Calculated properties

| compound | space group | system | method | D_calc [g/cm3] | mean distance to the closest neighbouring atom [Å] | a [Å] | c [Å] | avg. distance from Sn to its 6 NNs [Å] | avg. distance from Ge to its 6 NNs [Å] |
|---|---|---|---|---|---|---|---|---|---|
| Ge1 S2 Se2 Sn1 | P3m1, no. 156 | m/n superlattice, m = 2, n = 2 | PBE+D3(BJ) | 5.118 | 2.568 | 3.639 | 23.39 | 2.627 | 2.536 |